Computed values

At the PET-OMAD-S (machine-learned potential) level, a (001)-oriented surface of orthorhombic Sc2SiSe (Cmcm, no. 63) (3.7 Å film) shows a surface energy of 1.3 J/m2.